Simulation summary

Q: What does DD-r²SCAN give for a Ga antisite on the As site paired with the H interstitial in zinc-blende AsGa (spin-polarized, total moment 1 μB at charge state 0 and 0 μB at charge state -1)?
A: The (0/-1) charge transition level above the VBM is 0.46 eV and the (0/-1) charge transition level below the CBM is 0.89 eV.

Q: What does DFT (r2SCAN) give for a Zn atom (bonded to 5 O; 3.56 Å from the defect) at interstitial H (charge -1; as H on metal; nearest metals Zn at 1.6 Å, Zn at 1.9 Å, In at 2.2 Å, Zn at 3.0 Å and In at 3.4 Å) in a-InZnO (In:Zn = 1:2) (remark: such values missed their lab check; a learned potential made the glass; usually not the lowest form at this charge)?
A: The ⁶⁷Zn NMR quadrupolar coupling parameter C_Q is -10.5 MHz and the quadrupolar asymmetry parameter ηQ is 0.59.

Q: What does DFT (r2SCAN) give for an O atom (bonded to 2 Ga and 2 Zn; 3.89 Å from the defect) at interstitial H (charge +1; as a hydroxyl; nearest metals Zn at 2.3 Å, Zn at 2.4 Å, Zn at 2.4 Å, Ga at 2.6 Å and Zn at 3.1 Å) in a-GaZnO (Ga:Zn = 1:5) (remark: such values missed their lab check; a learned potential made the glass; includes a lasting rearrangement of the glass)?
A: The ¹⁷O quadrupole coupling C_Q (eQV_zz/h) is 3.10 MHz and the quadrupolar asymmetry parameter ηQ is 0.73.

Q: What does RPBE on rescaled r²SCAN geometries give for C at a vacancy trap on the Ti sublattice of AlNTi2 (space group P63/mmc, No. 194) (C coordination: 3 Al + 3 Ti, vacancy E_f included, C ref.: CH4 with H2 evolved, Ti ref.: pure element) (remark: not checked against measurements; a site further from the vacancy may bind it more)?
A: The heat of solution without zero-point correction is 5.81 eV and the dissolution energy with r2SCAN zero-point correction is 5.26 eV.

Q: What does r²SCAN+rVV10 give for the reaction N-H* + SiH3Cl → N-SiH3* + HCl (first ligand exchange) on β-Si3N4(0001) with 6.0 NH2 and 6.0 NH per nm² (1.50 nm² cell) (remark: this method missed its lab check on barriers)?
A: The activation energy from an intermediate is 0.52 eV, the ΔE‡ relative to separated reactants is 0.00 eV, the reverse barrier from an intermediate is 0.44 eV and the overall barrier Eb (biggest climb from any state to a downstream state, up to and including desorption) is 0.71 eV.

Q: What does BEEF-vdW on rescaled rev-vdW-DF2 geometries give for a single Zn_Ni substitutional defect in the first atomic layer of ferromagnetic Ni(100) (remark: the same calculation in rev-vdW-DF2 missed its lab check on pure metals)?
A: The Zn-for-Ni substitutional energy E_subst (reference states: pure solid Zn, pure ferromagnetic solid Ni) is -0.95 eV and the segregation energy relative to the equivalent site 5.2 Å below the surface (negative if this site is favored) is -0.51 eV.

Task: estimate the DD-PBE0 result for a-InGaZnO4:O_i (at a site where it rests at charge 0 as a peroxide ion, with O bonded to Ga at 2.00 Å, Zn at 2.28 Å, and O bonded to Ga at 1.93 Å, Zn at 2.14 Å, In at 2.43 Å, Fermi level at the conduction band minimum, against ½O2) (remark: a learned potential made the glass; not checked against measurements, and a related check on crystals missed; one site in one model).
Answer: E^f (q = -2) -2.05 eV

Task: estimate the HSE06 ΔSCF on r²SCAN geometries result for a Ga atom (neighbours O at 1.83, 1.90, 2.12 and 2.23 Å; H at 1.58 Å; nearest metal Ga at 2.86 Å; 1.58 Å from the defect) at an O vacancy holding one H (charge +1; as H on metal; the missing O was bonded to 3 Ga; nearest metals Ga at 2.0 Å, Ga at 2.1 Å, Ga at 2.2 Å, In at 3.5 Å and In at 3.7 Å) in a-InGaO (In:Ga = 1:5) (remark: not checked against measurements; a learned potential made the glass; without the cell's charged background, about 0.2 eV higher per unit of positive charge).
Answer: Ga 2p core-level binding energy shift relative to the Ga average in the defect-free film 0.13 eV

Q: What does ωB97X-D3(BJ) (ωB97X-V for some structures) give for the gas-phase ligand exchange WH(O)Cl3 + AlH3 → WH2(O)Cl2 + AlH2Cl?
A: The ΔS‡(298 K, 1 bar) relative to separated reactants on the singlet surface is -129.1 J/(mol K) and the zero-point energy correction to the activation enthalpy from separated reactants (singlet pathway) is 3.6 kJ mol⁻¹.

Task: estimate the DFT (r2SCAN) result for F on O's site next to La on Hf's site in monoclinic HfO2 (space group P21/c) (charge -2, on the O site with 3 Hf at 2.04 to 2.14 Å, atom: O with 2 Hf at 1.98 to 2.07 Å and 1 La at 2.23 Å, 2.2 Å from the defect).
Answer: QTAIM atomic charge of O in the ground state -1.29 e and O Bader charge variation ΔQ with respect to the perfect lattice 0.00 e

Task: estimate the HSE06-D3(BJ)//r²SCAN+rVV10 result for the reaction Zr(OCH3)3* + F* → Zr vacancy + ZrF(OCH3)3(g) at a top Zr atom (originally bonded to 6 F; already out on the surface, 6.4 Å from its lattice site) on F-terminated m-ZrO2(-111) (18.0 F nm⁻²) (rebuilt surface structure, A_cell = 1.33 nm²) (remark: not checked against measurements; includes a rearrangement of the surface; the surface has many rebuilt forms, and lower ones may exist; the surface is metastable, as it has a lower form).
Answer: energy required for desorption of the etch product 3.23 eV

Task: estimate the CCSD(T)//ωB97X-D3(BJ) result for gas-phase dissociative attachment (e + Ti(GeH3)Cl3 → GeH3⁻ + TiCl3) (remark: not checked against measurements; some of this molecule's thresholds have a large triples correction).
Answer: thermochemical threshold Eth(0 K) 0.18 eV

Q: What does PBEsol on HSE06 geometries give for Mo on Ga's site in wurtzite GaN (space group P63mc) (charge +2, spin 1/2, about Cs symmetry, nucleus: N with 1 Mo at 1.91 Å and 3 Ga at 2.01 to 2.05 Å, 1.91 Å from the atom with the most spin, mean of 2 alike)?
A: The a_iso(¹⁴N) is -2.17 MHz, the ¹⁴N anisotropic hyperfine constant b (A∥ = a + 2b) is 1.90 MHz, the ¹⁴N nuclear quadrupole coupling constant is 0.71 MHz and the N↑ − N↓ in the atom's Voronoi cell is 0.038 electrons.

Q: What does hybrid DFT (HSE06) give for a vacant B site paired with the H interstitial in zinc-blende BN (charge 0, spin 1, about C3v symmetry, nucleus: B with 4 N at 1.53 to 1.58 Å, 1.53 Å from the atom with the most spin, mean of 6 alike) (remark: in a test radical the isotropic part was over 25% off the all-electron value)?
A: The boron-11 hyperfine tensor eigenvalue closest to zero is -4.38 MHz, the ¹¹B principal hyperfine component A2 (intermediate in magnitude) is -8.20 MHz, the principal ¹¹B hyperfine coupling constant with the largest absolute value is -8.96 MHz and the core-polarization contribution to the ¹¹B isotropic hyperfine coupling constant is 0.58 MHz.

Task: estimate the PBE0-D3(BJ)/SMD//B3LYP-D4 with no outer waters result for the aqueous conversion of [La(C6H6O7)(H2O)7]⁺ (capped square antiprismatic, singlet, ligand bound by 2 carboxyl O, protonated at alcohol O and carboxyl O) to [La(C6H6O7)(H2O)5]⁺ (dodecahedral, singlet, ligand bound by 1 alcohol OH and 2 carboxyl O, protonated at carboxyl O and coordinated alcohol O) (balanced by liquid water; ligand, in any protonation state: citrate) (remark: not checked against measurements).
Answer: standard ΔG at 25 °C -23.2 kJ mol⁻¹

Task: estimate the HSE06//r²SCAN+rVV10 result for 4H-SiC(11-20), originally bare, with an adsorbed HF density of 3.7 nm⁻² (lateral cell area of 1.07 nm²) (remark: r2SCAN+rVV10 missed its lab check on level shifts).
Answer: valence band maximum of the slab's upper half relative to vacuum -6.59 eV and conduction band minimum of the slab's upper half relative to vacuum -3.89 eV